Computed values

HSE predicts that aluminum at the gallium position (next to 1 As and 3 Sb) in InGa₃As₃Sb (P3m1, No. 156) (1 of 12 replaced) has a calculated largest gap near EF of 0.225 eV and a calculated gap between the highest occupied and lowest unoccupied levels of 0.225 eV.